Relaxed structures from a DFT study of these cases:
- an O vacancy with added N near the interface of monoclinic HfO2(001) on amorphous SiO2
- an O vacancy near the interface of monoclinic HfO2(001) on amorphous SiO2

They can include metastable forms and reference structures, such as a clean host or a free molecule. Learned potentials proposed many of the starting structures, and made any amorphous part.

A periodic cell (Hf50NO177Si39, net moment 1 μB), relaxed in r2SCAN:
267
Lattice="11.4649 0 0 0.1224 11.5557 0 0 0 26.6217" pbc="T T T"
O 0.532 4.074 0.043
O 10.493 1.827 0.095
O 2.881 8.637 0.081
O 7.941 8.844 0.114
O 3.452 11.316 0.085
O 1.166 6.729 0.191
O 6.146 4.16 0.291
O 2.779 2.291 0.505
O 9.653 5.288 0.531
O 0.59 9.307 0.502
O 7.453 0.254 0.606
O 5.457 7.022 0.74
Hf 5.679 11.404 0.689
Hf 3.549 6.78 0.95
Hf 9.999 9.013 0.973
Hf 0.78 2.227 1.214
Hf 7.758 4.487 1.227
Hf 9.122 0.782 1.393
Hf 4.727 3.189 1.381
Hf 2.409 10.092 1.542
Hf 0.138 5.578 1.576
O 3.618 4.896 1.748
Hf 6.826 7.984 1.673
O 1.195 0.309 1.769
O 8.31 2.683 1.798
O 5.87 9.733 1.895
O 10.636 7.349 1.995
O 5.476 1.442 2.357
O 7.749 6.162 2.445
O 10.132 10.686 2.39
O 0.919 3.767 2.535
O 3.294 8.353 2.557
O 10.817 1.741 2.734
O 8.618 8.662 2.725
O 6.299 4.016 2.812
O 1.685 6.27 2.811
O 3.862 10.962 2.774
O 3.548 2.848 3.227
O 10.335 5.11 3.227
O 8.134 0.547 3.272
O 1.248 9.73 3.262
O 5.884 7.572 3.483
Hf 0.34 11.553 3.649
Hf 7.143 2.288 3.68
Hf 2.626 4.615 3.693
Hf 9.501 6.964 3.708
Hf 4.842 9.347 3.746
Hf 3.978 1.05 4.029
Hf 10.867 3.347 4.148
Hf 1.778 7.93 4.122
Hf 8.67 10.299 4.094
Hf 6.324 5.684 4.162
O 1.943 0.773 4.408
O 8.861 3.022 4.498
O 4.329 5.382 4.473
O 6.662 10.003 4.474
O 11.233 7.553 4.558
O 5.871 1.308 5.031
O 10.551 10.545 5.037
O 1.318 3.627 5.093
O 8.223 5.921 5.092
O 3.651 8.244 5.148
O 11.157 1.459 5.336
O 6.603 3.776 5.375
O 2.071 6.072 5.408
O 8.959 8.38 5.383
O 4.383 10.718 5.353
O 3.6 2.037 5.903
O 1.369 8.972 5.911
O 8.284 11.305 5.918
O 10.504 4.374 5.951
O 5.963 6.601 6.043
Hf 1.599 1.724 6.289
Hf 8.485 4.042 6.332
Hf 10.863 8.607 6.345
Hf 6.287 10.948 6.308
Hf 3.935 6.35 6.375
Hf 9.914 0.403 6.704
Hf 5.323 2.741 6.716
Hf 3.116 9.642 6.743
Hf 0.787 5.042 6.777
Hf 7.702 7.348 6.783
O 8.997 2.228 7.141
O 4.379 4.53 7.141
O 2.154 11.441 7.056
O 11.327 6.842 7.226
O 6.748 9.137 7.151
O 10.886 10.268 7.636
O 6.213 1.033 7.661
O 1.664 3.333 7.705
O 8.566 5.653 7.718
O 4.013 7.951 7.749
O 4.786 10.502 7.947
O 0.104 1.272 7.954
O 7.025 3.587 7.971
O 2.444 5.911 8.038
O 9.359 8.179 8.056
O 8.805 0.047 8.513
O 4.286 2.425 8.546
O 1.991 9.28 8.493
O 11.182 4.69 8.605
O 6.665 7.028 8.692
Hf 7.928 1.859 8.9
Hf 1.089 11.094 8.882
Hf 3.341 4.217 8.994
Hf 5.656 8.784 8.974
Hf 10.239 6.484 9.057
Hf 4.707 0.592 9.287
Hf 0.178 2.879 9.373
Hf 7.105 5.187 9.391
Hf 2.448 7.537 9.444
Hf 9.365 9.818 9.364
O 2.722 0.205 9.696
O 7.397 9.47 9.828
O 9.652 2.393 9.897
O 5.088 4.924 9.857
O 0.49 7.112 9.941
O 11.225 10.119 10.197
O 6.607 0.81 10.261
O 2.04 3.152 10.304
O 9.035 5.265 10.258
O 4.314 7.762 10.356
O 0.482 0.972 10.536
O 7.334 3.277 10.518
O 5.146 10.229 10.53
O 2.821 5.59 10.636
O 9.646 7.879 10.804
O 4.341 1.615 11.075
O 2.054 8.898 11.108
O 8.953 10.963 11.148
O 11.274 3.856 11.263
Hf 2.33 1.196 11.536
Hf 9.23 3.661 11.564
N 6.847 5.895 11.557
Hf 7.039 10.533 11.58
Hf 4.751 6.006 11.662
Hf 0.09 8.268 11.741
Hf 10.622 0.009 11.822
Hf 6.141 2.233 11.802
O 6.465 7.373 11.765
Hf 3.803 9.465 11.885
Hf 1.586 4.584 12.032
Hf 8.432 7.044 12.441
O 3.12 11.18 12.426
O 5.007 3.818 12.534
O 1.456 6.871 12.53
O 10.987 9.876 12.716
O 9.669 1.658 12.822
O 7.219 0.708 12.876
O 2.544 2.871 12.853
O 7.665 3.112 13.038
O 9.373 5.088 13.019
O 0.734 0.653 13.106
O 3.932 7.793 13.05
O 5.571 10.428 13.1
O 3.305 5.431 13.272
O 10.539 7.168 13.294
O 4.776 1.533 13.636
Si 4.001 3.038 13.564
Si 2.675 6.899 13.591
Si 8.273 1.734 13.651
O 0.482 4.797 13.659
Si 10.623 5.641 13.947
O 1.587 9.802 14.248
Si 5.196 11.534 14.243
O 8.06 7.15 14.373
Si 0.873 11.297 14.434
O 3.848 3.486 15.064
O 2.205 7.375 15.074
O 4.005 10.889 15.092
O 10.832 11.104 15.058
O 8.198 1.705 15.275
O 6.176 0.216 15.389
O 10.365 5.389 15.533
Si 1.561 8.793 15.536
O 1.625 0.418 15.641
O 8.921 9.284 15.658
Si 8.247 7.801 15.823
O 11.474 8.7 15.965
Si 10.362 9.892 16.039
Si 6.888 1.383 16.233
Si 2.948 11.08 16.284
O 5.97 2.721 16.42
Si 4.577 3.566 16.49
O 6.782 7.878 16.469
O 2.41 9.586 16.682
O 4.766 5.144 16.771
O 9.1 7.005 16.975
Si 10.279 5.904 17.064
O 3.457 0.302 17.541
O 3.508 2.958 17.529
O 0.216 6.578 17.518
O 10.325 10.485 17.526
O 7.204 0.798 17.708
O 4.568 7.711 17.661
Si 6.063 8.347 17.816
Si 4.221 6.142 17.93
O 6.276 9.937 17.874
O 2.647 5.976 18.149
O 10.02 4.765 18.233
Si 3.078 1.653 18.364
O 1.5 1.622 18.689
Si 7.026 11.097 18.718
Si 1.231 6.416 18.759
Si 10.074 10.639 19.1
O 6.637 7.749 19.224
O 5.02 5.665 19.251
O 8.466 10.678 19.352
O 10.697 0.428 19.581
O 1.379 7.795 19.571
O 3.971 1.708 19.692
Si 10.728 4.444 19.694
O 0.646 5.282 19.749
Si 0.399 1.498 19.88
O 10.763 9.406 19.902
O 5.963 11.389 19.897
O 11.088 2.901 19.958
Si 6.152 6.462 20.073
O 7.408 5.501 20.342
Si 0.754 8.963 20.472
O 1.819 10.197 20.452
Si 4.827 0.793 20.702
O 9.808 4.875 20.956
O 1.214 1.068 21.239
O 5.845 1.737 21.511
O 5.459 6.84 21.498
O 3.693 0.01 21.593
Si 8.34 5.035 21.576
Si 2.204 11.283 21.61
O 5.222 4.209 21.979
O 0.587 8.495 22.021
O 7.752 3.612 22.154
Si 6.251 3.019 22.376
Si 5.028 5.708 22.572
O 8.304 6.197 22.729
O 1.708 10.63 23.033
O 3.534 5.833 23.107
Si 0.752 9.335 23.396
O 6.064 2.49 23.905
O 5.994 5.82 23.867
O 10.768 9.79 23.93
Si 7.383 6.597 24.02
O 10.133 0.682 24.317
O 1.693 4.681 24.349
O 7.1 8.159 24.273
O 11.235 2.97 24.406
O 8.275 10.403 24.492
O 3.535 1.422 24.58
Si 3.205 5.171 24.558
O 1.339 8.402 24.58
O 10.689 5.483 24.751
Si 9.807 10.748 24.79
Si 4.807 2.429 24.899
O 4.125 3.883 24.927
Si 0.321 4.348 25.056
Si 11.093 1.595 25.196
O 8.126 6.015 25.346
Si 7.268 9.413 25.302
O 1.128 1.054 25.66
O 3.442 6.215 25.71
O 5.935 10.197 25.721
Si 9.681 6.205 25.783
Si 2.762 1.084 25.97
O 10.133 7.717 25.997
Si 1.381 8.211 26.181
O 5.216 1.827 26.368
O 9.978 10.753 26.409

A periodic cell (Hf50NO177Si39, charge +3), relaxed in r2SCAN:
267
Lattice="11.4649 0 0 0.1224 11.5557 0 0 0 26.6217" pbc="T T T"
O 0.533 4.074 0.026
O 10.471 1.839 0.077
O 2.891 8.636 0.068
O 7.945 8.854 0.119
O 3.43 11.309 0.082
O 1.193 6.726 0.204
O 6.101 4.152 0.277
O 2.769 2.283 0.498
O 0.593 9.297 0.486
O 7.44 0.259 0.601
O 9.653 5.28 0.551
Hf 5.671 11.396 0.628
O 5.497 7.008 0.709
Hf 3.585 6.778 0.871
Hf 10.001 9.012 0.947
Hf 0.766 2.229 1.179
Hf 7.724 4.501 1.189
Hf 4.685 3.185 1.341
Hf 9.114 0.786 1.361
Hf 2.392 10.087 1.517
Hf 0.133 5.579 1.55
Hf 6.829 8 1.658
O 1.173 0.303 1.767
O 8.274 2.693 1.786
O 3.594 4.919 1.752
O 5.844 9.734 1.89
O 10.637 7.356 2.009
O 5.456 1.459 2.358
O 10.116 10.694 2.396
O 0.905 3.765 2.524
O 7.743 6.164 2.451
O 3.272 8.346 2.556
O 10.8 1.748 2.72
O 8.61 8.666 2.737
O 6.277 4.041 2.796
O 3.83 10.961 2.777
O 1.631 6.261 2.858
O 3.514 2.846 3.211
O 10.323 5.111 3.233
O 8.114 0.549 3.268
O 1.224 9.724 3.261
O 5.857 7.565 3.471
Hf 7.113 2.289 3.622
Hf 0.318 11.545 3.612
Hf 2.614 4.617 3.665
Hf 9.495 6.956 3.682
Hf 4.815 9.34 3.713
Hf 3.958 1.05 3.989
Hf 10.859 3.348 4.103
Hf 6.308 5.69 4.133
Hf 1.756 7.929 4.097
Hf 8.652 10.305 4.069
O 1.919 0.783 4.408
O 8.846 3.024 4.481
O 4.312 5.372 4.505
O 6.644 9.993 4.481
O 11.213 7.547 4.586
O 5.845 1.3 5.028
O 10.528 10.53 5.049
O 1.29 3.629 5.098
O 8.203 5.913 5.112
O 3.628 8.238 5.159
O 11.124 1.449 5.328
O 4.353 10.716 5.342
O 6.577 3.77 5.35
O 2.049 6.072 5.444
O 8.935 8.371 5.413
O 3.571 2.068 5.892
O 1.345 8.979 5.92
O 8.265 11.305 5.933
O 10.491 4.377 5.951
O 5.955 6.624 6.052
Hf 1.573 1.736 6.24
Hf 8.484 4.037 6.256
Hf 10.847 8.62 6.321
Hf 6.265 10.957 6.266
Hf 3.924 6.363 6.353
Hf 9.901 0.392 6.671
Hf 5.298 2.744 6.657
Hf 3.088 9.664 6.708
Hf 0.759 5.06 6.753
Hf 7.695 7.344 6.771
O 2.116 11.453 7.047
O 8.968 2.211 7.127
O 4.412 4.567 7.205
O 6.747 9.137 7.18
O 11.287 6.851 7.265
O 6.186 1.059 7.659
O 1.652 3.378 7.731
O 10.849 10.271 7.663
O 8.568 5.633 7.763
O 3.989 7.97 7.777
O 0.075 1.302 7.944
O 7.006 3.593 7.912
O 4.767 10.519 7.918
O 2.436 5.927 8.063
O 9.327 8.167 8.124
O 4.257 2.447 8.528
O 1.98 9.308 8.51
O 8.781 0.037 8.569
O 11.102 4.698 8.636
O 6.62 6.992 8.725
Hf 7.906 1.843 8.831
Hf 5.633 8.785 8.921
Hf 1.044 11.118 8.856
Hf 3.297 4.202 8.952
Hf 10.244 6.5 9.055
Hf 4.628 0.605 9.232
Hf 7.079 5.109 9.248
Hf 0.153 2.879 9.352
Hf 2.467 7.581 9.408
Hf 9.361 9.809 9.385
O 2.667 0.255 9.664
O 9.607 2.454 9.866
O 0.503 7.15 9.924
O 7.374 9.413 9.892
O 5.168 4.918 10.016
O 11.218 10.125 10.229
O 6.556 0.789 10.251
O 1.988 3.148 10.319
O 4.37 7.706 10.425
O 0.414 0.985 10.545
O 7.301 3.26 10.463
O 8.726 5.461 10.53
O 5.071 10.233 10.47
O 2.769 5.551 10.638
O 9.719 7.897 10.902
O 4.313 1.63 11.048
O 2.106 8.879 11.121
O 11.196 3.929 11.248
O 8.914 10.844 11.251
Hf 6.938 10.713 11.436
Hf 2.293 1.175 11.526
Hf 9.19 3.593 11.558
Hf 4.462 5.896 11.69
Hf 0.2 8.286 11.744
Hf 6.073 2.297 11.778
Hf 3.852 9.437 11.923
Hf 10.728 11.521 11.865
Hf 1.512 4.519 12.049
O 6.846 7.908 11.993
N 6.593 6.703 12.059
O 3.132 11.153 12.377
O 1.468 6.829 12.541
Hf 8.807 6.873 12.469
O 4.956 3.86 12.573
O 10.969 9.816 12.74
O 7.168 0.785 12.816
O 9.607 1.694 12.765
O 2.527 2.838 12.838
O 7.612 3.169 13.006
O 3.943 7.678 13.05
O 0.736 0.614 13.08
O 9.419 4.969 13.123
O 5.612 10.431 13.051
O 3.209 5.364 13.321
O 10.655 7.013 13.355
O 4.767 1.531 13.603
Si 8.22 1.785 13.638
Si 3.956 3.01 13.605
O 0.527 4.647 13.735
Si 2.642 6.861 13.658
Si 10.692 5.488 14.075
O 1.601 9.783 14.243
Si 5.225 11.533 14.227
O 8.186 7.317 14.282
Si 0.914 11.295 14.444
O 4.04 10.854 15.045
O 10.867 11.137 15.04
O 3.785 3.426 15.1
O 2.182 7.373 15.109
O 8.181 1.745 15.245
O 6.219 0.217 15.342
O 1.698 0.43 15.601
O 10.41 5.287 15.632
Si 1.57 8.814 15.575
O 8.95 9.363 15.685
Si 8.317 7.861 15.811
O 11.488 8.755 16.005
Si 10.392 9.967 16.082
Si 6.886 1.386 16.238
Si 3.013 11.092 16.274
O 5.947 2.707 16.389
O 6.837 7.854 16.413
Si 4.557 3.557 16.516
O 4.75 5.143 16.714
O 2.457 9.608 16.678
O 9.186 7.036 16.914
Si 10.33 5.913 17.14
O 3.543 0.339 17.491
O 0.282 6.582 17.528
O 10.373 10.606 17.537
O 3.518 2.976 17.586
O 4.634 7.692 17.632
O 7.208 0.786 17.691
Si 6.133 8.315 17.792
O 6.358 9.904 17.839
Si 4.274 6.13 17.924
O 2.706 5.984 18.185
O 10.04 4.824 18.326
Si 3.116 1.639 18.393
O 1.542 1.544 18.705
Si 7.056 11.076 18.716
Si 1.292 6.441 18.792
Si 10.112 10.685 19.129
O 5.133 5.613 19.186
O 6.724 7.7 19.18
O 8.502 10.695 19.349
O 1.442 7.84 19.559
O 10.718 0.459 19.66
O 4.018 1.674 19.708
Si 10.79 4.47 19.767
O 0.69 5.337 19.798
Si 0.455 1.503 19.922
O 10.808 9.419 19.863
O 5.972 11.337 19.876
O 11.192 2.931 19.958
Si 6.236 6.419 20.047
O 7.494 5.479 20.361
Si 0.792 8.992 20.466
O 1.849 10.229 20.467
Si 4.874 0.755 20.716
O 9.878 4.849 21.046
O 1.275 1.092 21.281
O 5.922 1.688 21.499
O 5.495 6.795 21.45
Si 8.391 5.006 21.622
Si 2.249 11.293 21.641
O 3.864 11.553 21.627
O 5.26 4.166 21.945
O 0.596 8.515 22.009
O 7.791 3.585 22.185
Si 6.289 2.984 22.364
Si 5.05 5.668 22.524
O 8.33 6.162 22.781
O 3.548 5.786 23.047
O 1.737 10.628 23.056
Si 0.771 9.335 23.39
O 5.983 5.791 23.848
O 6.055 2.466 23.896
Si 7.371 6.556 24.038
O 10.795 9.787 23.957
O 10.116 0.682 24.307
O 1.679 4.716 24.329
O 7.101 8.122 24.292
O 11.24 2.97 24.384
Si 3.208 5.157 24.504
O 8.282 10.38 24.486
O 3.517 1.399 24.564
O 1.346 8.375 24.567
O 10.663 5.472 24.754
Si 9.811 10.744 24.78
Si 4.79 2.41 24.868
O 4.095 3.858 24.921
Si 0.316 4.351 25.031
Si 11.076 1.602 25.173
Si 7.275 9.392 25.284
O 8.091 5.982 25.397
O 1.107 1.065 25.676
O 3.465 6.209 25.656
O 5.937 10.175 25.706
Si 9.659 6.183 25.788
Si 2.745 1.076 25.952
O 10.121 7.693 26.015
Si 1.391 8.202 26.161
O 5.193 1.808 26.351
O 9.97 10.762 26.412

A periodic cell (Hf50NO177Si39, net moment 1 μB), relaxed in r2SCAN:
267
Lattice="11.4649 0 0 0.1224 11.5557 0 0 0 26.6217" pbc="T T T"
O 0.526 4.071 0.042
O 10.485 1.828 0.092
O 2.875 8.633 0.084
O 7.933 8.841 0.115
O 3.441 11.309 0.081
O 1.163 6.723 0.192
O 6.134 4.154 0.288
O 2.769 2.285 0.501
O 9.649 5.284 0.538
O 0.583 9.302 0.502
O 7.444 0.248 0.613
O 5.453 7.007 0.749
Hf 5.669 11.4 0.687
Hf 3.543 6.774 0.947
Hf 9.991 9.012 0.972
Hf 0.772 2.226 1.212
Hf 7.744 4.489 1.223
Hf 9.115 0.783 1.392
Hf 4.715 3.185 1.377
Hf 2.401 10.091 1.542
Hf 0.131 5.575 1.577
O 3.603 4.891 1.743
Hf 6.819 7.982 1.675
O 1.183 0.305 1.765
O 8.3 2.685 1.794
O 5.852 9.723 1.885
O 10.629 7.349 1.994
O 5.468 1.441 2.355
O 7.744 6.159 2.45
O 10.124 10.685 2.39
O 0.91 3.765 2.534
O 3.287 8.349 2.561
O 10.807 1.741 2.731
O 8.611 8.663 2.721
O 6.289 4.018 2.809
O 1.677 6.269 2.812
O 3.855 10.962 2.767
O 3.541 2.848 3.225
O 10.332 5.113 3.233
O 8.135 0.554 3.275
O 1.243 9.73 3.266
O 5.885 7.575 3.492
Hf 0.331 11.553 3.647
Hf 7.138 2.292 3.676
Hf 2.616 4.614 3.692
Hf 9.493 6.965 3.705
Hf 4.833 9.346 3.742
Hf 3.97 1.048 4.022
Hf 10.856 3.347 4.148
Hf 1.77 7.927 4.124
Hf 8.664 10.299 4.09
Hf 6.316 5.681 4.164
O 1.934 0.78 4.397
O 8.851 3.031 4.495
O 4.318 5.386 4.467
O 6.652 10.023 4.452
O 11.225 7.555 4.556
O 5.864 1.309 5.026
O 10.545 10.545 5.038
O 1.308 3.628 5.091
O 8.218 5.923 5.101
O 3.647 8.242 5.155
O 11.148 1.461 5.331
O 4.37 10.719 5.342
O 6.596 3.776 5.374
O 2.061 6.072 5.407
O 8.948 8.381 5.373
O 3.593 2.034 5.898
O 1.361 8.963 5.917
O 8.277 11.296 5.92
O 10.495 4.37 5.956
O 5.955 6.583 6.05
Hf 1.59 1.726 6.279
Hf 8.475 4.047 6.34
Hf 10.85 8.608 6.341
Hf 6.277 10.953 6.292
Hf 3.925 6.347 6.373
Hf 9.903 0.408 6.703
Hf 5.318 2.739 6.709
Hf 3.106 9.644 6.739
Hf 0.773 5.051 6.777
Hf 7.701 7.341 6.778
O 2.134 11.435 7.034
O 8.975 2.229 7.129
O 4.361 4.521 7.128
O 6.714 9.119 7.1
O 11.309 6.841 7.221
O 10.878 10.267 7.638
O 6.208 1.035 7.653
O 1.652 3.337 7.7
O 8.567 5.651 7.742
O 4.004 7.946 7.767
O 0.096 1.278 7.946
O 4.776 10.511 7.928
O 7.012 3.605 7.981
O 2.444 5.91 8.031
O 9.349 8.183 8.04
O 8.818 0.068 8.513
O 4.272 2.417 8.532
O 2.004 9.288 8.504
O 11.17 4.696 8.615
O 6.66 7.03 8.684
Hf 7.911 1.867 8.9
Hf 5.663 8.802 8.94
Hf 1.084 11.101 8.874
Hf 3.313 4.194 8.968
Hf 10.231 6.495 9.066
Hf 4.698 0.59 9.28
Hf 0.156 2.878 9.367
Hf 7.097 5.205 9.422
Hf 2.49 7.544 9.448
Hf 9.376 9.825 9.353
O 2.703 0.241 9.664
O 7.388 9.526 9.729
O 9.633 2.413 9.877
O 5.074 4.87 9.855
O 0.525 7.107 9.907
O 11.254 10.113 10.199
O 6.587 0.833 10.25
O 2.018 3.152 10.297
O 9.004 5.296 10.316
O 4.434 7.712 10.403
O 0.457 0.975 10.541
O 7.318 3.293 10.534
O 5.128 10.22 10.509
O 2.794 5.582 10.624
O 9.694 7.888 10.759
O 4.316 1.607 11.073
O 2.113 8.832 11.105
O 8.962 10.949 11.134
O 11.252 3.849 11.262
Hf 2.31 1.197 11.526
N 6.757 6.136 11.548
Hf 9.211 3.639 11.579
Hf 4.655 5.899 11.633
Hf 7.046 10.476 11.59
Hf 0.122 8.247 11.709
Hf 6.126 2.196 11.792
Hf 10.745 11.534 11.831
Hf 3.853 9.454 11.908
Hf 1.537 4.572 12.037
O 7.496 8.777 12.39
O 3.02 11.13 12.352
O 5.001 3.853 12.493
Hf 8.462 7.101 12.471
O 1.46 6.851 12.55
O 10.993 9.83 12.705
O 9.641 1.647 12.801
O 2.535 2.877 12.845
O 7.205 0.676 12.874
O 7.614 3.081 13.044
O 3.978 7.707 13.021
O 0.7 0.655 13.139
O 9.36 4.976 13.075
O 5.455 10.51 13.08
O 10.531 7.092 13.237
O 3.268 5.377 13.285
O 4.773 1.592 13.615
Si 8.25 1.71 13.644
Si 3.987 3.094 13.551
Si 2.69 6.871 13.599
O 0.472 4.764 13.675
Si 10.594 5.585 13.964
Si 5.029 0.041 14.243
O 1.582 9.814 14.266
O 8.142 6.979 14.44
Si 0.833 11.292 14.46
O 10.782 11.053 15.041
O 3.865 3.508 15.064
O 2.246 7.386 15.072
O 3.927 11.012 15.081
O 8.196 1.679 15.268
O 6.138 0.236 15.39
Si 1.578 8.793 15.542
O 10.39 5.374 15.563
O 8.927 9.197 15.645
O 1.529 0.407 15.712
Si 8.265 7.71 15.849
O 11.494 8.671 15.971
Si 10.349 9.837 16.034
Si 6.886 1.382 16.231
Si 2.903 11.108 16.31
O 5.987 2.733 16.423
Si 4.594 3.577 16.49
O 6.793 7.822 16.48
O 2.433 9.585 16.685
O 4.78 5.153 16.774
O 9.112 6.964 17.042
Si 10.298 5.871 17.099
O 3.526 2.963 17.526
O 0.234 6.548 17.546
O 10.302 10.436 17.517
O 3.424 0.31 17.571
O 7.207 0.789 17.701
O 4.58 7.71 17.682
Si 6.085 8.328 17.821
Si 4.238 6.139 17.945
O 6.315 9.917 17.86
O 2.668 5.963 18.177
O 10.044 4.727 18.264
Si 3.083 1.678 18.382
O 1.508 1.681 18.715
Si 7.038 11.089 18.713
Si 1.248 6.389 18.787
Si 10.082 10.624 19.093
O 6.656 7.743 19.237
O 5.049 5.652 19.255
O 8.477 10.688 19.363
O 10.727 0.412 19.541
O 1.383 7.77 19.596
O 3.988 1.724 19.703
Si 10.742 4.423 19.731
O 0.672 5.246 19.774
Si 0.405 1.492 19.893
O 10.771 9.399 19.905
O 5.959 11.379 19.879
O 11.07 2.878 20.018
Si 6.173 6.454 20.083
O 7.428 5.495 20.357
Si 0.758 8.95 20.481
O 1.831 10.175 20.458
Si 4.839 0.787 20.698
O 9.826 4.88 20.987
O 1.217 1.042 21.245
O 5.868 1.719 21.511
O 5.47 6.828 21.505
O 3.704 0.002 21.585
Si 8.352 5.029 21.597
Si 2.217 11.264 21.612
O 5.229 4.194 21.976
O 0.58 8.489 22.03
O 7.76 3.605 22.168
Si 6.258 3.007 22.378
Si 5.031 5.692 22.572
O 8.305 6.189 22.751
O 1.726 10.614 23.037
O 3.534 5.819 23.1
Si 0.755 9.329 23.402
O 6.055 2.481 23.906
O 5.99 5.802 23.873
O 10.776 9.797 23.937
Si 7.373 6.586 24.034
O 10.117 0.685 24.317
O 1.683 4.693 24.348
O 7.085 8.149 24.282
O 11.235 2.968 24.402
O 8.274 10.388 24.488
O 3.525 1.415 24.577
Si 3.199 5.169 24.555
O 1.335 8.391 24.584
O 10.673 5.476 24.753
Si 9.802 10.747 24.791
Si 4.796 2.422 24.896
O 4.111 3.875 24.926
Si 0.314 4.347 25.055
Si 11.084 1.594 25.193
Si 7.261 9.408 25.302
O 8.112 6.009 25.366
O 1.117 1.047 25.656
O 3.443 6.214 25.705
O 5.931 10.198 25.716
Si 9.672 6.2 25.789
Si 2.75 1.077 25.966
O 10.125 7.713 25.997
Si 1.376 8.206 26.184
O 5.205 1.82 26.366
O 9.97 10.753 26.41
